Calculations on CsUBr$_{5}$ (C2/c, No. 15) with r2SCAN+U yield an average electron effective mass of 34.00 mₑ.

With r²SCAN, we obtain for IrSbSe (Pca2$_{1}$, No. 29) an energy separation between the two highest valence bands of 0.08 eV.

Calculations on LaPdAuSn (P$\bar{3}$m1, No. 164) with r²SCAN yield a small-sphere absorption in water over the 400–700 nm range of 18 μm²/μm³ and a small-sphere absorption in water over the 700–1350 nm range of 10 μm²/μm³.

With r2SCAN shifted to the HSE06 gap, we obtain for NaHoCr$_{2}$O$_{8}$ (I$\bar{4}$m2, No. 119) (remark: 4f levels left out) a photon energy hν at the 1 per micron onset of direct absorption of 3.64 eV, a computed absorption onset relative to the band gap of 0.16 eV, a photon energy hν at the 10 per micron onset of direct absorption of 4.08 eV, a coefficient of direct absorption for 589 nm light of 0.00 per μm and an ideal solar conversion efficiency of a 0.5 micron thick PV cell without phonon-assisted absorption of 0.7 %.

Calculations on TiTa$_{3}$B$_{8}$ (P6/mmm, No. 191) with r²SCAN yield a worst-axis resistivity scaling figure of merit ρ$_{0}$ × λ of 10.9 ×10⁻¹⁶ Ω m².

With r2SCAN+U, we obtain for Rb2Mn3O4 (C2/c) a mean Bader effective charge Q$_{B}$ of Rb of 0.80 e, a mean Bader effective charge Q$_{B}$ of Mn of 1.38 e and a mean Bader effective charge Q$_{B}$ of O of -1.44 e.

Calculations on KMoO3(IO3) (P21/c) with r²SCAN yield an average electron effective mass of 4.60 mₑ.

With r²SCAN, we obtain for monoclinic silver(II) oxide a m$_{e}$* at 35° from c of 0.29 mₑ, a conduction-band effective mass 35° off the bc-plane normal of 1.3 mₑ and a conduction-band effective mass along b of 1.6 mₑ.

With r²SCAN, we obtain for Fe$_{2}$Rh$_{5}$Ir$_{2}$ (P$\bar{1}$, No. 2) a volume of 14 Å³ per atom.

With r²SCAN, we obtain for NaScW$_{2}$O$_{8}$ (P2/c, No. 13) a c-axis electron effective mass of 1.6 mₑ and a conduction-band effective mass along b of 4.9 mₑ.

With r²SCAN, we obtain for zirconium diantimonide (ZrSb$_{2}$) (I4/mcm, No. 140) an average QTAIM atomic volume of Zr of 15.9 Å³ and an average QTAIM atomic volume of Sb of 28.7 Å³.

With HSE, we obtain for CsCuInCl$_{6}$ (C2, No. 5) a computed smallest direct gap of 3.17 eV.

With r2SCAN+rVV10, we obtain for boron oxyfluoride (BOF) (Cm, No. 8) (remark: elastically unstable) a mass per unit volume of 2.31 g/cc.

With r²SCAN, we obtain for CeNiAs (P$\bar{6}$m2, No. 187) an average QTAIM atomic volume of Ce of 20.2 Å³, an average QTAIM atomic volume of Ni of 16.1 Å³ and an average QTAIM atomic volume of As of 22.1 Å³.

Calculations on Y$_{3}$PdCu$_{2}$ (Cmmm, No. 65) with r²SCAN yield an Y 4d contribution to N(E$_{F}$) in states per eV per Y atom of 0.79, a Pd 4d contribution to N(E$_{F}$) in states per eV per Pd atom of 0.19 and a Cu 3d contribution to N(E$_{F}$) in states per eV per Cu atom of 0.11.

Calculations on C17H15BrO4 (P-1) with r2SCAN+rVV10 yield a main component V$_{zz}$ of the EFG tensor at Br of 72.7 ×10²¹ V/m², a Br-site field-gradient asymmetry parameter of 0.13, an absolute value of eQV_zz/h at the bromine nucleus of 543 MHz and a Br NQR frequency ν$_{NQR}$ (highest line) of 272 MHz.